Calculated properties

Within DFT (r2SCAN), Ba4BiI5 (Immm) is found to have a lattice constant a of 5.236 Å, a lattice constant b of 9.445 Å, a lattice constant c of 20.12 Å, a density of 4.648 g/cm³, a mean distance to the nearest neighbour of 3.491 Å and a longest distance from Bi to its first shell of neighbours of 3.597 Å.

trigonal TaSn2Pt2Se10 (#164) was studied in r2SCAN+D3(BJ), where its lattice constant a equals 3.718 Å, its lattice constant c equals 29.37 Å, its density equals 7.546 g/cm³, its mean distance to the nearest neighbour equals 2.604 Å, its shortest distance from Sn to its first shell of neighbours equals 2.683 Å and its longest distance from Sn to its first shell of neighbours equals 2.684 Å.

In experiments on unstrained AgGaTe2 (chalcopyrite, I-42d), the density is 6.05 g/cm³ (X-ray). Within DFT (r2SCAN), orthorhombic silver gallium telluride (AgGaTe2) (#38) (ε_[010] = -0.8%, uniaxial) is found to have a lattice constant a of 8.944 Å, a lattice constant b of 8.763 Å, a lattice constant c of 12.70 Å, a density of 5.777 g/cm³, a mean distance to the nearest neighbour of 2.661 Å and a shortest distance from Ga to its first shell of neighbours of 2.612 Å.

rhombohedral Sc4InAl2N7 (#166) (at 4.5 GPa) was studied in DFT (r2SCAN), where its lattice constant a equals 3.103 Å, its lattice constant c equals 53.00 Å, its density equals 5.033 g/cm³ and its mean distance to the nearest neighbour equals 2.177 Å.

tetragonal ordered GeSe0.5Te0.5 (#123) was studied in DFT (r2SCAN), where its lattice constant a equals 4.106 Å, its lattice constant c equals 5.805 Å, its density equals 5.968 g/cm³ and its mean distance to the nearest neighbour equals 2.903 Å.

monoclinic Fe6PtPd (#12) (chemically ordered, P4/mmm) was studied in DFT (PBEsol), where its lattice constant a equals 7.332 Å, its lattice constant b equals 7.311 Å, its lattice constant c equals 3.695 Å, its density equals 10.67 g/cm³ and its mean distance to the nearest neighbour equals 2.585 Å.

La2PdCuO6 (R-3) (+2% biaxial strain in the (0001) plane) was studied in DFT (r2SCAN), where its lattice constant a equals 5.764 Å, its lattice constant c equals 12.97 Å, its density equals 7.260 g/cm³, its mean distance to the nearest neighbour equals 2.108 Å, its shortest distance from Cu to its first shell of neighbours equals 2.026 Å and its longest distance from Cu to its first shell of neighbours equals 2.026 Å.

Experiment gives CaCO3 (calcite (Iceland spar), R-3c) at ambient pressure a density of 2.7 g/cm³ (290 K). post-aragonite calcium carbonate (at 4 GPa) was studied in DFT (r2SCAN), where its lattice constant a equals 4.921 Å, its lattice constant b equals 4.781 Å, its lattice constant c equals 4.269 Å, its density equals 3.309 g/cm³, its mean distance to the nearest neighbour equals 1.513 Å and its shortest distance from C to its first shell of neighbours equals 1.280 Å.

Within DFT (r2SCAN), α-MnMoO4-type chromium vanadate (#12) is found to have a lattice constant a of 9.799 Å, a lattice constant b of 8.842 Å, a lattice constant c of 6.825 Å, a density of 3.932 g/cm³, a mean distance to the nearest neighbour of 1.748 Å and a β of the conventional cell of 107.5 °.

cubic Sc4GeTe3 (#221) was studied in DFT (PBEsol), where its lattice constant a equals 5.722 Å, its density equals 5.631 g/cm³ and its mean distance to the nearest neighbour equals 2.861 Å.

Within hybrid DFT (HSE06), monoclinic SrLaAgSe3 (#12) (biaxially strained by -1.5% in the (010) plane) is found to have a lattice constant a of 18.54 Å, a lattice constant b of 4.292 Å, a lattice constant c of 8.589 Å, a density of 5.726 g/cm³, a mean distance to the nearest neighbour of 2.877 Å and a shortest distance from Ag to its first shell of neighbours of 2.673 Å.

Within DFT (r2SCAN), monoclinic Ti3Co2PtSi3 (#8) (ε_[001] = +1%, uniaxial) is found to have a lattice constant a of 13.07 Å, a lattice constant b of 3.841 Å, a lattice constant c of 5.414 Å, a density of 6.734 g/cm³, a mean distance to the nearest neighbour of 2.360 Å and a shortest distance from Pt to its first shell of neighbours of 2.449 Å.

trigonal Ga5AlP5As (#156) was studied in DFT (r2SCAN), where its lattice constant a equals 3.870 Å, its lattice constant c equals 19.14 Å, its density equals 4.048 g/cm³ and its mean distance to the nearest neighbour equals 2.372 Å.

Hf7AlC2N2 (Pmm2) (+3% biaxial strain in the (001) plane) was studied in DFT (r2SCAN), where its lattice constant a equals 3.365 Å, its lattice constant b equals 7.812 Å, its lattice constant c equals 7.243 Å, its density equals 11.59 g/cm³, its mean distance to the nearest neighbour equals 2.195 Å and its shortest distance from Al to its first shell of neighbours equals 1.990 Å.

Within DFT (r2SCAN), InGa3PSb3 (Amm2) (-3% biaxial strain in the (100) plane) is found to have a lattice constant a of 4.384 Å, a lattice constant b of 8.313 Å, a lattice constant c of 11.79 Å, a density of 5.567 g/cm³, a mean distance to the nearest neighbour of 2.498 Å and a shortest distance from Sb to its first shell of neighbours of 2.564 Å.

tetragonal Co5Ni4 (#139) was studied in DFT (r2SCAN), where its lattice constant a equals 7.366 Å, its lattice constant c equals 3.518 Å, its density equals 9.213 g/cm³ and its mean distance to the nearest neighbour equals 2.448 Å.